Calculated properties

compound & case & theory & remark & κ$_{ph}$ (T = 300 K, n$_{def}$ = 1 × 10¹⁷ cm⁻³) [W/m-K] & κ$_{L}$ at 300 K with 1 × 10¹⁸ defects/cm³ [W/m-K] & κ$_{lat}$(300 K) at a defect concentration of 1×10¹⁹ cm⁻³ [W/m-K] & 300 K lattice thermal conductivity at a defect density of 1E20 cm-3 [W/m-K] & 300 K lattice thermal conductivity at a defect density of 1E21 cm-3 [W/m-K] \\
\hline
zinc-blende GeSi & substitutional lead impurity at the germanium site, ordered structure, neutral charge state & HSE06 (partly with r2SCAN force constants) + T-matrix and Boltzmann transport & the same calculation in r2SCAN missed its lab check; the real, disordered material conducts heat much less well & 131 & 119 & 88.7 & 44.3 & 15.3 \\